CaBiO3 in P21/c, monoclinic / r2SCAN meta-GGA / hole effective mass along b: 0.69 m_e / mh* (∥ a): 1.1 m_e
MgMn4O8 in R-3m, rhombohedral / r2SCAN+U / m* of holes parallel to the (001) plane: 1.3 m_e
Li2Fe(HPO4)(PO4) in P21, monoclinic / r2SCAN+U / effective mass of holes in a direction inclined at 12° to [101]: 2.0 m_e / effective mass of holes in a direction inclined at 13° to [10−1]: 7.2 m_e / hole effective mass along b: 11 m_e
BaMoO4Cl in C2/m, monoclinic / r2SCAN+rVV10 / hole effective mass along b: 1.3 m_e / hole effective mass at 2° from the c axis: 3.1 m_e / mh at 2° to the (100) plane normal: 23 m_e
RbAgZnCl4 in P21/m / r2SCAN+rVV10 / hole effective mass along b: 1.1 m_e / mh* (∥ c): 40 m_e
Ra2InO3F in P4/nmm, tetragonal / r2SCAN meta-GGA / m* of holes parallel to the (001) plane: 0.65 m_e
Na3LiP2O7 in C2221, orthorhombic / r2SCAN meta-GGA / mh* (∥ c): 7.1 m_e / mh* (∥ a): 11 m_e / hole effective mass along b: 16 m_e
Bi2FeAlO6 in R3, rhombohedral / r2SCAN+U / m* of holes parallel to the (001) plane: 2.2 m_e / mh* (∥ c): 6.1 m_e
Na2NiNpO6 in I4/mmm / r2SCAN+U / m* of holes parallel to the (001) plane: 2.4 m_e / mh* (∥ c): 1.2 m_e
Ba2FeS3 in Pnma / r2SCAN+rVV10 / mh* (∥ c): 3.3 m_e / hole effective mass along b: 4.1 m_e / mh* (∥ a): 8.0 m_e
Li4MnGeO6 in C2, monoclinic / r2SCAN+U / effective mass of holes in a direction inclined at 6° to [101]: 2.0 m_e / hole effective mass along b: 4.0 m_e / effective mass of holes in a direction inclined at 7° to [10−1]: 11 m_e
Cu3MoO3F3 in R3 / r2SCAN meta-GGA / m* of holes parallel to the (001) plane: 21 m_e / mh* (∥ c): 20 m_e